Computed values

TiN in Fm-3m, pure shear stress on the (110) plane in the [1-10] direction by r2SCAN -> stiffness of the softest long-wavelength acoustic mode at a shear strain of 10.5% 127.2 GPa
Cu in Fm-3m, uniaxial strain ⊥ (100), zero transverse strain by r2SCAN -> minimum acoustic wave modulus ρv_min² (12% strain in tension) 2.1 GPa, minimum acoustic wave modulus ρv_min² (15% strain in tension) -1.5 GPa
AlN in P6_3mc, wurtzite, (11-20)[0001] shear, all other stress components relaxed by r2SCAN -> stiffness of the softest long-wavelength acoustic mode at a shear strain of 17.5% 49.9 GPa, stiffness of the softest long-wavelength acoustic mode at a shear strain of 24.5% 7.0 GPa
W in Im-3m, (110) equi-biaxial tensile straining with free Poisson relaxation perpendicular to the plane by r2SCAN -> smallest elastic wave modulus when biaxially strained by 6% 78.9 GPa, smallest elastic wave modulus when biaxially strained by 8% 39.7 GPa
InP in F-43m, under a constant hydrostatic pressure of 8 GPa, in shear on (111) along [11-2], other stresses relaxed, stress and strain counted from the hydrostatic state by r2SCAN -> stiffness of the softest long-wavelength acoustic mode at a shear strain of 24.5% 5.2 GPa
CoSi2 in Fm-3m, C1 (fluorite) structure, hydrostatic pressure held at 8 GPa, pulled along [100] with the remaining stresses relaxed to that hydrostatic state, stress and strain zeroed after pressurization by r2SCAN (remark: run without spin, though a magnetic state lies lower at the highest stress) -> minimum acoustic wave modulus ρv_min² (12.5% strain in tension) 6.6 GPa
Rh in Fm-3m, constant hydrostatic P = 4 GPa, tension ∥ [100], other σ_ij relaxed, σ and ε referenced to the state under P alone by r2SCAN (remark: run without spin, though a magnetic state lies lower at the highest stress; past the first instability in r2SCAN) -> minimum acoustic wave modulus ρv_min² (12.5% strain in tension) 65.4 GPa, minimum acoustic wave modulus ρv_min² (15% strain in tension) 36.8 GPa, minimum acoustic wave modulus ρv_min² (25% strain in tension) 11.5 GPa
Ta in Im-3m, (110) equi-biaxial tensile straining with free Poisson relaxation perpendicular to the plane by r2SCAN (remark: past the first instability in r2SCAN) -> smallest elastic wave modulus when biaxially strained by 8% 8.2 GPa, smallest elastic wave modulus when biaxially strained by 12% -32.5 GPa
Al in Fm-3m, pure shear stress on the (111) plane in the [-1-12] direction by r2SCAN (remark: past the first instability in r2SCAN) -> stiffness of the softest long-wavelength acoustic mode at a shear strain of 17.5% 11.8 GPa, stiffness of the softest long-wavelength acoustic mode at a shear strain of 21% 2.8 GPa
Ir in Fm-3m, in shear on (110) along [1-10], other stresses relaxed by r2SCAN -> stiffness of the softest long-wavelength acoustic mode at a shear strain of 7% 175.5 GPa, stiffness of the softest long-wavelength acoustic mode at a shear strain of 10.5% 155.6 GPa
C in Fd-3m, (100) equi-biaxial tensile straining with free Poisson relaxation perpendicular to the plane by r2SCAN -> smallest elastic wave modulus when biaxially strained by 20% 86.4 GPa
WSi2 in I4/mmm, C11b-type, [101] tensile loading, transverse and shear stresses relaxed by r2SCAN (remark: past the first instability in r2SCAN) -> minimum acoustic wave modulus ρv_min² (12.5% strain in tension) 52.1 GPa
Mo in Im-3m, in tension along [110], other stresses relaxed by r2SCAN (remark: past the first instability in r2SCAN) -> minimum acoustic wave modulus ρv_min² (22.5% strain in tension) -6.9 GPa, minimum acoustic wave modulus ρv_min² (25% strain in tension) -21.2 GPa
Al2O3 in R-3c, corundum prototype, stretched to equal strain along both in-plane axes of (10-10), perpendicular strain optimized by r2SCAN (remark: past the first instability in r2SCAN) -> smallest elastic wave modulus when biaxially strained by 9.4% -91.2 GPa
Ga2O3 in C2/m, monoclinic β-Ga₂O₃ type, a > c > b, β = 104°, strained along the (001) normal with no transverse strain by r2SCAN (remark: past the first instability in r2SCAN) -> minimum acoustic wave modulus ρv_min² (10.5% strain in tension) -31.4 GPa
NbAl3 in I4/mmm, D022 structure, in tension along [110], other stresses relaxed by r2SCAN -> minimum acoustic wave modulus ρv_min² (17.5% strain in tension) 20.8 GPa
ZrN in Fm-3m, under [100] uniaxial tensile stress by r2SCAN -> minimum acoustic wave modulus ρv_min² (5% strain in tension) 108.5 GPa, minimum acoustic wave modulus ρv_min² (7.5% strain in tension) 94.4 GPa
BN in F-43m, in tension along [110], other stresses relaxed by r2SCAN -> minimum acoustic wave modulus ρv_min² (10% strain in tension) 213.1 GPa, minimum acoustic wave modulus ρv_min² (12.5% strain in tension) 145.8 GPa
MgO in Fm-3m, under [111] uniaxial tensile stress by r2SCAN (remark: past the first instability in r2SCAN) -> minimum acoustic wave modulus ρv_min² (17.5% strain in tension) -4.7 GPa, minimum acoustic wave modulus ρv_min² (20% strain in tension) -18.0 GPa, minimum acoustic wave modulus ρv_min² (22.5% strain in tension) -30.0 GPa, minimum acoustic wave modulus ρv_min² (35% strain in tension) -70.2 GPa
HfO2 in P2_1/c, baddeleyite lattice, a < b < c, β = 100°, stretched along [101], other σ_ij = 0 by r2SCAN -> minimum acoustic wave modulus ρv_min² (5% strain in tension) 35.4 GPa
MoSi2 in I4/mmm, C11b-type, [101] tensile loading, transverse and shear stresses relaxed by r2SCAN -> minimum acoustic wave modulus ρv_min² (7.5% strain in tension) 121.6 GPa, minimum acoustic wave modulus ρv_min² (10% strain in tension) 94.0 GPa
TiSi2 in Fddd, C54 crystal, b axis shortest and c longest, stretched parallel to [110], all but the axial stress relaxed by r2SCAN -> minimum acoustic wave modulus ρv_min² (12.5% strain in tension) 50.9 GPa
Ge in Fd-3m, pure shear stress on the (111) plane in the [1-10] direction by r2SCAN -> stiffness of the softest long-wavelength acoustic mode at a shear strain of 21% 11.4 GPa
CaF2 in Fm-3m, fluorite phase, (111)[11-2] shear deformation with the remaining strain components free to relax by r2SCAN -> stiffness of the softest long-wavelength acoustic mode at a shear strain of 14% 17.8 GPa
SiC in F-43m, under [110] uniaxial tensile stress by r2SCAN -> minimum acoustic wave modulus ρv_min² (22.5% strain in tension) 22.0 GPa
NiAl in Pm-3m, constant hydrostatic P = 4 GPa, tension ∥ [111], other σ_ij relaxed, σ and ε referenced to the state under P alone by r2SCAN (remark: past the first instability in r2SCAN) -> minimum acoustic wave modulus ρv_min² (15% strain in tension) 14.2 GPa, minimum acoustic wave modulus ρv_min² (17.5% strain in tension) 9.6 GPa, minimum acoustic wave modulus ρv_min² (20% strain in tension) 5.1 GPa
GaAs in F-43m, (111)[11-2] shear at a constant hydrostatic pressure of 8 GPa, other stress components relaxed, stress and strain relative to the hydrostatic state by r2SCAN -> stiffness of the softest long-wavelength acoustic mode at a shear strain of 24.5% 4.2 GPa
GaN in P6_3mc, wurtzite, [2-1-10] tension at a fixed hydrostatic pressure of 4 GPa, other stress components relaxed, stress and strain relative to the hydrostatic state by r2SCAN -> minimum acoustic wave modulus ρv_min² (20% strain in tension) 27.3 GPa
RuAl in Pm-3m, in tension along [221], other stresses relaxed by r2SCAN (remark: run without spin, though a magnetic state lies lower at the highest stress) -> minimum acoustic wave modulus ρv_min² (10% strain in tension) 57.8 GPa, minimum acoustic wave modulus ρv_min² (12.5% strain in tension) 42.1 GPa
ZnO in P6_3mc, wurtzite-type, stretched along [0001] with transverse and shear stresses relaxed to zero by r2SCAN -> minimum acoustic wave modulus ρv_min² (15% strain in tension) 19.7 GPa
NiSi in Pnma, MnP-type structure, axes b < a < c, in compression along [100], other stresses relaxed by r2SCAN -> stiffness of the softest long-wavelength acoustic mode at 12% compressive strain 39.4 GPa
CeO2 in Fm-3m, CaF2-type, under uniaxial tensile stress along [110] by r2SCAN -> minimum acoustic wave modulus ρv_min² (10% strain in tension) 31.4 GPa, minimum acoustic wave modulus ρv_min² (12.5% strain in tension) 23.6 GPa